When AsH$_{3}$ adsorbate on the clean (111) surface of palladium (coverage 0.95 per nm², intact) is calculated with r2SCAN+rVV10 (remark: at best metastable, as a reacted form is lower in r2SCAN+rVV10), the shortest bond from adsorbate As to surface Pd is 2.55 Å and the largest change in arsenic-hydrogen bond length on adsorption is 0.002 Å.
When an N atom (in C2H7NSSb; bonded to 2 C and Sb; accepting an H bond from O) of the adsorbed product of the step O-Sb(NMe2)2* + H2S → O-Sb(NMe2)(SH)* + HNMe2 (earlier: Sb(NMe2)3 binds at O-H and loses NMe2 as HNMe2) on α-cristobalite SiO$_{2}$(101) with 4.9 Q³ silanols/nm² (coverage 0.61 per nm²) is calculated with r2SCAN ΔSCF on r2SCAN+rVV10 geometries (remark: its lab check passed, but had no case like this; the product may have lower forms; less sure, as electrons probably drifted into a level that the hole pulls down), the N 1s core ionization energy (relative to the vacuum level of the surface with no adsorbate, calibrated using one experimental peak) is 404.34 eV.
We ran rev-vdW-DF2 on the dissociation of adsorbed HCOOH into adsorbed HCOO and H on CH$_{2}$CHCHCH$_{2}$-precovered Ru(0001) (2.0 CH$_{2}$CHCHCH$_{2}$ per nm²) (1.02 nm² cell) and found that its transition-state O–H bond length for the bond being broken is 1.32 Å, its absolute value of the transition-state imaginary frequency, frozen slab is 1019 1/cm, its net atomic Bader charges summed over the adsorbate in the transition state is -0.41 e and its ΔE$_{ZPE}$‡ for the forward reaction is -0.16 eV.
We ran binary-encounter-Bethe (BEB) theory on G0W0 levels//ωB97X-D3(BJ) on gaseous Hf(NMe2)3(OAc) (name: (acetato)tris(dimethylamido)hafnium) (remark: not checked against measurements) and found that its maximum total electron-impact ionization cross section is 39.3 Å² and its electron ionization (EI) cross-section peak energy is 76 eV.
We ran rev-vdW-DF2//r2SCAN+rVV10 on the reaction Hf* + 4 F* + 3 Sn(acac)2(g) → Hf vacancy + HfF(acac)3(g) + 3 SnF(acac)(g) at a top Hf atom (originally bonded to 6 F; already out on the surface, 6.3 Å from its lattice site) on fluorinated monoclinic HfO$_{2}$($\bar{1}$11) surface at a F coverage of 18.3 nm⁻² (in a rebuilt form of the surface, 1.31 nm² cell) (remark: r2SCAN+rVV10 missed its lab check on which materials etch; the surface has many rebuilt forms, and lower ones may exist; the surface is metastable, as it has a lower form) and found that its net reaction energy per atom removed is 1.24 eV.
When a B-on-Be substitution ($\mathrm{B_{Be}}$) in alpha-beryllium oxide (net spin 1 μB at charge 0 and 0 μB at charge -1) is calculated with r2SCAN + one-dimensional multiphonon theory with HSE06 coupling (remark: one charge is never the lowest (negative U); other routes probably dominate; such values missed their lab check badly, and real capture can be far faster), the hole trapping cross-section at 300 K, direct multiphonon mechanism, trap charge -1 before capture is 3.3e-22 cm².
We ran BEEF-vdW on rescaled rev-vdW-DF2 geometries on interstitial Cl in the subsurface region of the Al-terminated γ-TiAl (110) surface (indices of the four-atom cell, 1.5 Cl atoms/nm², most stable site 2.15 to 5 Å deep) (remark: the same calculation in rev-vdW-DF2 missed its lab check on pure metals; metastable, as a structure with a displaced host atom lies lower) and found that its formation energy of absorbed chlorine from HCl(g) with ½ H$_{2}$(g) as byproduct (negative means exothermic) is 3.33 eV and its relative energy (on-surface chlorine taken as zero) is 4.65 eV.
When an O atom (bonded to 4 In at 2.19 to 2.22 Å) in a-In–Ga–Zn–O with cation ratio In:Ga:Zn = 4:1:1 (defect-free, quenched sample 5) is calculated with r2SCAN with semicore states (remark: such values missed their lab check; a learned potential made the glass), the C_Q (e²qQ/h) of ¹⁷O is 3.70 MHz.
When the N–Ge complex ($\mathrm{N_{C}}$–$\mathrm{Ge_{C}}$) in cubic diamond (carbon) (charge 0, spin 1/2, about Cs symmetry) is calculated with PBEsol on HSE06 geometries, the total spin population on the C atoms is 0.81 electrons, the total spin population on the Ge atoms is 0.00 electrons and the total spin population on the N atoms is 0.18 electrons.
When an O atom (bonded to 1 In and 2 Zn; to 2 In and 2 Zn without the defect; 2.76 Å from the defect) at interstitial H (charge +1; as a hydroxyl; nearest metals Zn at 2.4 Å, In at 2.5 Å, Zn at 2.5 Å, In at 2.6 Å and Zn at 2.7 Å) in a-In–Ga–Zn–O with cation ratio In:Ga:Zn = 1:1:4 is calculated with r²SCAN (remark: not checked against measurements; a learned potential made the glass; includes a lasting rearrangement of the glass; without the cell's charged background, about 0.2 eV higher per unit of positive charge; with the core hole its sign may differ), the initial-state O 1s core-level shift (CLS) from the mean O binding energy in the defect-free film is -0.10 eV and the initial-state O 1s core-level shift (CLS) from the same atom's binding energy in the pristine structure is 0.08 eV.
We ran r2SCAN+rVV10 on the reaction Si-C + CH3OH → Si-OCH3 + H-C of one molecule with one Si-C bond in organosilicate glass (SiCOH) with 25% of the bridging O atoms replaced by CH$_{2}$ (Si$_{32}$C$_{16}$O$_{48}$H$_{32}$ supercell) (at one 1.86 Å bond picked for a low transition state, with the attacked Si bonded to 3 O and 1 C, and the leaving C to 2 H and 2 Si at angles of 108°, 111° and 114° to the bond, at the transition state) (remark: the glass is a bond-switching model) and found that its imaginary frequency (rest of the glass fixed) is 1038 1/cm, its separation between the Si under attack and the departing C is 2.31 Å, its Si–O distance (attacked atom to the molecule's O) is 1.84 Å, its separation between the incoming molecule's O and the transferred H is 1.20 Å and its distance of the transferred hydrogen atom from the leaving carbon atom is 1.37 Å.
We ran DD-RSH-CAM on a Re-on-Ge substitution ($\mathrm{Re_{Ge}}$) in triclinic Ge$_{4}$SeS$_{3}$ (No. 2) (an ordered alloy, on the 2i site with 2 S + 1 Se neighbours at a mean 2.48 Å) and found that its 300 K emission peak width (FWHM) for capture of a CBM electron by the 0 charge state is 0.25 eV.
We ran ωB97X-D3(BJ) on the gas-phase protolysis WBr3Cl2 + HCl → WBr2Cl3 + HBr and found that its internuclear separation of the reacting W–Br bond in the first reactant is 2.44 Å, its W-Br Mayer BO (reacting bond, reactant 1) is 1.11, its Hirshfeld charge of W in the first reactant is 0.44 e, its length of the hydrogen–chlorine bond that reacts in the second reactant is 1.28 Å and its Mayer bond order of the second reactant's reacting hydrogen–chlorine bond is 0.99.
We ran LDA on a bilayer of GaSe-type GaInS2 (S-In-Ga-S from the bottom) on ZrS2 sliding from AbC AccA to AbC BaaB stacking (sites lettered from the bottom, anions in capitals, strained to a common lattice) (remark: not checked against measurements; the LDA lacks long-range dispersion) and found that its interlayer binding energy (in AbC AccA stacking) is 10.88 meV/Å².
We ran r2SCAN+rVV10 on a surface Co atom (bonded to 9 Co, and to B of the adsorbate; level with the adsorbate-free surface's top heavy atom) beside the adsorbed product of the step B2H6 → H* + B2H5* (B2H6 dissociates at its B-H bond) on bare Co(0001) (coverage 1.19 per nm²) (remark: the product may have lower forms) and found that its Co-Co bond length (min) is 2.40 Å, its upper end of the Co–Co bond-length range is 2.50 Å and its surface–adsorbate Co–B bond length is 2.18 Å.
When an O atom (bonded to 1 In and 3 Zn at 1.94 to 2.10 Å) (the lower in coupling of 2 such) in amorphous In-Zn oxide (In:Zn = 1:2) (defect-free, quenched sample 4) is calculated with LAK on r2SCAN geometries (remark: such values missed their lab check; a learned potential made the glass), the C_Q (e²qQ/h) of ¹⁷O is -3.12 MHz.